Computed values

We ran r²SCAN+SOC on platinum replacing palladium (4-fold site) in As4Ca2MgPd3 (space group P-4m2) (1 out of 12) (remark: doubtful: it includes the strain energy of another functional's geometry) and found that its energy of substitution is 0.1 eV.

When arsenic replacing tellurium (3-fold site) in AgITe3 (space group Pmna) (1 out of 24) is calculated with HSE (remark: doubtful: it includes the strain energy of another functional's geometry), the energy of substitution is 1.1 eV.

When nitrogen replacing oxygen in Li2O (space group P42/mnm) (1 out of 8) is calculated with WC (remark: doubtful: it includes the strain energy of another functional's geometry), the energy of substitution is 5.3 eV.

We ran r²SCAN on As substituting for Ge in TiRuGe (space group Pnma) (1 in 8) and found that its energy of substitution is -0.5 eV.

When mercury replacing zinc in Fr2Se2Zn (space group Ibam) (1 out of 6) is calculated with HSE (remark: doubtful: it includes the strain energy of another functional's geometry), the energy of substitution is 1.1 eV.

We ran GGA-PBEsol on calcium replacing yttrium (next to 3 As and 3 Bi) in As2Bi3SbY6 (space group P-1) (1 out of 18) and found that its energy of substitution is 0.7 eV.

We ran AM05 on niobium replacing titanium in GeHf2O8Ti (space group Pmmm) (1 out of 4) (remark: doubtful: it includes the strain energy of another functional's geometry) and found that its energy of substitution is 1.5 eV.

We ran HSE on S substituting for Te (4-fold site) in V4AgTe8 (space group I-4m2) (1 in 16) (remark: doubtful: the cell isn't fully relaxed) and found that its energy of substitution is -0.5 eV.

We ran GGA-PBEsol on cesium replacing barium in BaIrRhSn2 (space group I-4m2) (1 out of 5) and found that its energy of substitution is 2.0 eV.

We ran HSE on copper replacing platinum (site 1 of 4) in Pd2Pt9Ru (space group P4/mmm) (1 out of 18) (remark: doubtful: it includes the strain energy of another functional's geometry) and found that its energy of substitution is -0.4 eV.

When lanthanum replacing calcium in BaCa2PtSr (space group P2/m) (1 out of 12) is calculated with r²SCAN, the energy of substitution is -0.1 eV.

We ran HSE on Sn substituting for Bi in Mg2InBi (space group P4/mmm) (1 in 8) and found that its energy of substitution is 0.1 eV.

We ran r²SCAN on arsenic replacing nitrogen in pyrite-type GeN2 (space group Pa-3) (1 out of 16) and found that its energy of substitution is 4.5 eV.

When strontium replacing lanthanum in CLa3Sb (space group Pm-3m) (1 out of 24) is calculated with PET-OMat-S (machine-learned potential), the energy of substitution is 0.5 eV.

When indium replacing zinc (7-fold site) in Ge3La2Zn6 (space group P-62m) (1 out of 18) is calculated with HSE, the energy of substitution is 0.6 eV.

When silicon replacing gallium (next to 2 Ga, 3 Hf and 4 Zr) in ordered Hf0.5Zr0.5Ga (space group Cc) (1 out of 16) is calculated with PET-OMat-S (machine-learned potential), the energy of substitution is -0.7 eV.

When titanium replacing molybdenum in CMo2 (space group P-31m) (1 out of 18) is calculated with PET-MAD-S 1.6 (machine-learned potential), the energy of substitution is -1.4 eV.

When copper replacing ruthenium in N2Ru (space group Pnnm) (1 out of 8) is calculated with MACE-MPA-0 (machine-learned potential), the energy of substitution is 0.3 eV.

When antimony replacing bismuth in BiCaClS2 (space group C2/m) (1 out of 6) is calculated with WC (remark: doubtful: it includes the strain energy of another functional's geometry), the energy of substitution is 0.3 eV.

We ran rev-vdW-DF2 on arsenic replacing tellurium in H2HfTe (space group R3m) (1 out of 16) (remark: doubtful: it includes the strain energy of another functional's geometry) and found that its energy of substitution is 0.8 eV.

When nickel replacing copper in theta-CuGa2 (1 out of 8) is calculated with MACE-MPA-0 (machine-learned potential), the energy of substitution is -0.7 eV.

We ran PET-OMAD-S (machine-learned potential) on aluminum replacing silicon (next to 1 Ir, 4 Ni and 4 Pd) in IrNi2PdSi2 (space group P4mm) (1 out of 8) and found that its energy of substitution is 0.6 eV.

We ran r²SCAN on Pd substituting for Pt (9-fold site) in HfPt2NiSi4 (space group Pm) (1 in 8) and found that its energy of substitution is 0.4 eV.

We ran MACE-MPA-0 (machine-learned potential) on Li substituting for Ga (4-fold site) in Ca2AgGa3Ge4 (space group C222) (1 in 9) (remark: doubtful) and found that its energy of substitution is -1.0 eV.